Simulation summary

We ran SOGGA on YGaCO (R-3m) and found that its E_form is -1.38 eV/atom. When tetragonal Hf₂VMoGa₂ (P4̄m2) is calculated with DFT-PBEsol, the E_form is -0.41 eV/atom. We ran DFT-PBEsol on Mg2CdSn2Te5 (R3m) and found that its E_form is -0.38 eV/atom. We ran hybrid DFT (HSE06) on trigonal RhCu₂Al₃ (P3̄m1) and found that its E_form is -0.62 eV/atom. When orthorhombic SrCaHf₂O₆ (Imm2) is calculated with MS0, the E_form is -3.58 eV/atom. When tetragonal MgTi₂Cr (P4/mmm) is calculated with SevenNet-0 (machine-learned potential), the E_form is -0.11 eV/atom. We ran WC on trigonal SrZn₂F₆ (P3̄1m) and found that its E_form is -2.98 eV/atom. We ran r2SCAN+D3(BJ) on BeCdSnSiP4 (I-4) and found that its E_form is -0.23 eV/atom. When monoclinic ZnSn₂ (C2/m) is calculated with DFT (r2SCAN), the E_form is 0.25 eV/atom. We ran rVV10 on trigonal Hf₂SnS₄Se₂ (P3m1) and found that its E_form is -1.18 eV/atom. When tetragonal Li₂MgPbSe₄ (I4̄) is calculated with DFT (r2SCAN), the E_form is -1.00 eV/atom. When tetragonal NbMo₄Pt₂Rh (P4̄m2) is calculated with DFT-PBEsol, the E_form is -0.23 eV/atom. We ran r2SCAN+SOC on rhombohedral Ag₄SrAs₂ (R3̄m) and found that its E_form is -0.39 eV/atom. We ran DFT (r2SCAN) on orthorhombic Nb₆Cu₃Ag (Amm2) and found that its E_form is 0.07 eV/atom. We ran PET-OMat-S (machine-learned potential) on monoclinic Cu₂In₂S₃Te (C2) and found that its E_form is -0.42 eV/atom. When orthorhombic CaAuIn₂ (Cmcm) is calculated with DFT-PBEsol, the E_form is -0.58 eV/atom.